Computed values

Mg3Ag8 in No. 12; r2SCAN; mean Bader effective charge Q_B of Mg 1.56 e; mean Bader effective charge Q_B of Ag -0.59 e
Hf3Nb2B6 in Cmmm; r2SCAN; mean Bader effective charge Q_B of Hf 1.58 e; mean Bader effective charge Q_B of Nb 0.87 e; mean Bader effective charge Q_B of B -1.08 e
Hf3SnO8 in P2; r2SCAN; mean Bader effective charge Q_B of Hf 2.75 e; mean Bader effective charge Q_B of Sn 2.61 e; mean Bader effective charge Q_B of O -1.36 e
Y3Au2Sn4 in No. 12; r2SCAN; mean Bader effective charge Q_B of Y 1.69 e; mean Bader effective charge Q_B of Au -1.41 e; mean Bader effective charge Q_B of Sn -0.57 e